Simulation summary

r²SCAN, with independent particles gives HfGe [Cmcm] (gap: HSE06, wavelength: 450, period: 100, width: 30, height: 150) a film's refractive index n at 450 nm of 2.91 and a film's extinction coefficient k at 450 nm of 2.59.